Cu2Sb-type MnAlGe [P4/nmm], neutral Ge vacancy, Ge-rich
functional: DFT-r2SCAN
remark: ends as Al on Ge's site beside a vacancy of Al
formation energy E$_{f}$: 1.3 eV

rhombohedral Bi$_{2}$Ca$_{3}$Te$_{6}$ [R$\bar{3}$m], neutral vacancy on the Bi sublattice, Bi-rich
functional: r2SCAN+rVV10
remark: ends as Ca on Bi's site, 4.7 Å from a vacancy of Ca
formation energy E$_{f}$: 2.0 eV